Calculated properties

When the aqueous oxidation of the Si-Si bond of SiH2(OH)-SiH2PH2 (a cluster model of phosphorus-doped silicon) by H2O2 (3 further explicit waters, etchant at 1 mol/L, multistep oxidation) is calculated with PBE0-D3(BJ)/SMD//B3LYP-D4 (remark: this method missed its lab check), the Gibbs energy of activation at 25 °C taken as the largest increase from the reactants or any preceding minimum is 79.5 kJ/mol and the log10 of the Eyring rate constant per bond (s⁻¹) at 25 °C and 1 M etchant is -1.1.

We ran ωB97M-V/C-PCM//B3LYP-D4 on Si–N bond cleavage by F⁻ in the silicon nitride cluster model Si(OH)F2-NHSiH3 in aqueous solution (3 further explicit waters, etchant at 1 mol/L, associative path) (remark: this method missed its lab check; ωB97M-V's Si-N barriers are far below those from measured etch rates) and found that its Δ‡G at 25 °C (greatest increase from the reactants or any preceding local minimum, counting those off the path) is 61.0 kJ/mol and its log10 of the Eyring rate constant per bond (s⁻¹) at 25 °C and 1 M etchant is 2.1.

When the aqueous cleavage of the Si-C bond of Si(OH)3-C≡CH (a cluster model of a low-k film, as made or after a plasma) by HF (3 further explicit waters, etchant at 1 mol/L, associative path) is calculated with ωB97M-V/C-PCM//B3LYP-D4 (remark: this method missed its lab check), the Gibbs energy of activation at 25 °C taken as the largest increase from the reactants or any preceding minimum is 94.6 kJ/mol and the log10 of the Eyring rate constant per bond (s⁻¹) at 25 °C and 1 M etchant is -3.8.

We ran ωB97M-V/C-PCM//B3LYP-D4 on the aqueous cleavage of the Si-O bond of Si(C3H7)(OH)2-OSiH3 (a cluster model of a low-k film or a silane's monolayer) by water (helped by H3PO4) (3 further explicit waters, etchant at 1 mol/L, associative path) (remark: this method missed its lab check) and found that its Gibbs energy of activation at 25 °C taken as the largest increase from the reactants or any preceding minimum is 93.7 kJ/mol and its log10 of the Eyring rate constant per bond (s⁻¹) at 25 °C and 1 M etchant is -3.6.

When the cleavage of the Si–N bond of the silicon nitride cluster model Si(OH)3-N(SiH3)2 by HCl in aqueous solution (3 further explicit waters, etchant at 1 mol/L, its parts already together, direct path with no adduct) is calculated with ωB97M-V/C-PCM//B3LYP-D4 (remark: this method missed its lab check; ωB97M-V's Si-N barriers are far below those from measured etch rates), the Gibbs energy of activation at 25 °C taken as the largest increase from the reactants or any preceding minimum is 50.5 kJ/mol and the log10 of the pseudo-first-order Eyring rate constant per bond in s⁻¹ at 25 °C and 1 mol/L preassociated etchant is 3.9.

We ran r²SCAN-D4/SMD//B3LYP-D4 on the aqueous oxidation of the Ge-Sn bond of GeF3-SnH3 (a cluster model of GeSn) by H2O2 (3 further explicit waters, etchant at 1 mol/L, multistep oxidation) (remark: this method missed its lab check) and found that its Δ‡G at 25 °C (greatest increase from the reactants or any preceding local minimum, counting those off the path) is 71.0 kJ/mol and its log10 of the Eyring rate constant per bond (s⁻¹) at 25 °C and 1 M etchant is 0.4.

When cleavage of the Si–C bond in SiF3-CH3, a molecular model of low-k organosilicate glass, by the HF2⁻ ion in water (3 further explicit waters, etchant at 1 mol/L, associative path) is calculated with DLPNO-CCSD(T)/CBS//B3LYP-D4 plus ωB97M-V/SMD solvation (remark: this method missed its lab check), the Gibbs energy of activation at 25 °C taken as the largest increase from the reactants or any preceding minimum is 120.2 kJ/mol and the log10 of the Eyring rate constant per bond (s⁻¹) at 25 °C and 1 M etchant is -8.3.

When neutral Si–N hydrolysis of Si(OH)3-NHSiH3 (Si3N4 cluster model) in water (3 further explicit waters, in pure water, an alternative to the lowest path found, associative path) is calculated with ωB97M-V/C-PCM//B3LYP-D4 (remark: this method missed its lab check; ωB97M-V's Si-N barriers are far below those from measured etch rates), the Gibbs energy of activation at 25 °C taken as the largest increase from the reactants or any preceding minimum is 95.7 kJ/mol.

When the splitting of the germanium model compound GeH2F-GeH3 at the Ge-Ge bond by the OH⁻ anion in water (3 further explicit waters, etchant at 1 mol/L, associative path) is calculated with ωB97M-V/C-PCM//B3LYP-D4 (remark: this method missed its lab check; ωB97M-V's barriers for Ge and SiGe are far above those from measured etch rates), the Gibbs energy of activation at 25 °C taken as the largest increase from the reactants or any preceding minimum is 77.4 kJ/mol and the log10 of the Eyring rate constant per bond (s⁻¹) at 25 °C and 1 M etchant is -0.8.

When OH⁻ attack on a GeCl3-OGeH3 cluster representing GeO2 with Ge–O bond rupture in aqueous medium (3 further explicit waters, etchant at 1 mol/L, associative path) is calculated with r²SCAN-D4/SMD//B3LYP-D4 (remark: this method missed its lab check), the Gibbs energy of activation at 25 °C taken as the largest increase from the reactants or any preceding minimum is 44.5 kJ/mol and the log10 of the Eyring rate constant per bond (s⁻¹) at 25 °C and 1 M etchant is 5.0.

When HF-mediated Si–Ge bond scission in the SiGe model cluster SiH2F-GeH3 in water (3 further explicit waters, etchant at 1 mol/L, associative path) is calculated with ωB97M-V/SMD//B3LYP-D4 (remark: this method missed its lab check; ωB97M-V's barriers for Ge and SiGe are far above those from measured etch rates), the Gibbs energy of activation at 25 °C taken as the largest increase from the reactants or any preceding minimum is 70.0 kJ/mol, the log10 of the Eyring rate constant per bond (s⁻¹) at 25 °C and 1 M etchant is 0.5 and the log_10 of the second-order transition-state theory rate constant per bond in M⁻¹ s⁻¹ (25 °C, dilute limit) is 0.5.

When the cleavage of the Si–N bond of the silicon nitride cluster model Si(NHSiH3)2(NH2)-NH2 by H3PO4 in aqueous solution (3 further explicit waters, etchant at 1 mol/L, associative path) is calculated with ωB97M-V/SMD//B3LYP-D4 (remark: this method missed its lab check; ωB97M-V's Si-N barriers are far below those from measured etch rates), the Gibbs energy of activation at 25 °C taken as the largest increase from the reactants or any preceding minimum is 18.3 kJ/mol, the log10 of the Eyring rate constant per bond (s⁻¹) at 25 °C and 1 M etchant is 9.6 and the log_10 of the second-order transition-state theory rate constant per bond in M⁻¹ s⁻¹ (25 °C, dilute limit) is 9.8.

We ran r²SCAN-D4/SMD//B3LYP-D4 on the aqueous cleavage of the Si-F bond of Si(OH)2F-F by acid hydrolysis with H3O⁺ (3 further explicit waters, etchant at 1 mol/L, associative path) (remark: this method missed its lab check; probably too high, as the hydronium must stay beside the bond) and found that its Gibbs energy of activation at 25 °C taken as the largest increase from the reactants or any preceding minimum is 80.3 kJ/mol and its log10 of the Eyring rate constant per bond (s⁻¹) at 25 °C and 1 M etchant is -1.3.

We ran LC-ωPBE-D3(BJ)/SMD//B3LYP-D4 on hydrolytic cleavage of the silicon–carbon bond in Si(OH)3-CH(SiH3)2 (a molecular model for SiC or SiCO) by liquid water (3 further explicit waters, in pure water, associative path) (remark: this method missed its lab check) and found that its Gibbs energy of activation at 25 °C taken as the largest increase from the reactants or any preceding minimum is 161.8 kJ/mol and its common logarithm of the transition-state theory (TST) rate per bond per second in pure water at 25 °C is -15.6.

We ran r²SCAN-D4/SMD//B3LYP-D4 on the aqueous cleavage of the Si-N bond of Si(NH2)2F-NHSiH3 (a cluster model of silicon nitride) by two HF (3 further explicit waters, etchant at 1 mol/L, its parts already together, associative path) (remark: this method missed its lab check; probably overstates the barrier, as another protonated group would leave first; ωB97M-V's Si-N barriers are far below those from measured etch rates) and found that its Gibbs energy of activation at 25 °C taken as the largest increase from the reactants or any preceding minimum is 53.5 kJ/mol and its log10 of the pseudo-first-order Eyring rate constant per bond in s⁻¹ at 25 °C and 1 mol/L preassociated etchant is 3.4.

We ran r²SCAN-D4/SMD//B3LYP-D4 on the aqueous cleavage of the Ga-N bond of GaCl2(H2O)-NH2 (a cluster model of GaN) by HF (3 further explicit waters, etchant at 1 mol/L, a path on which the metal first binds the new group) (remark: this method missed its lab check; the metal has fewer neighbors than in many solids, so may react far more easily than its film; the metal may hold too few waters; ωB97M-V's barriers on metals are below measured ones) and found that its Gibbs energy of activation at 25 °C taken as the largest increase from the reactants or any preceding minimum is 41.2 kJ/mol and its log10 of the Eyring rate constant per bond (s⁻¹) at 25 °C and 1 M etchant is 5.6.